DFT results

1. SiSn in C2, (100) surface, 13.2 Å film, hydrogen-capped: HSE distance between the slab's top and bottom atomic planes, not counting H 13.03 Å, minimum pair distance r_min (H atoms omitted) 2.344 Å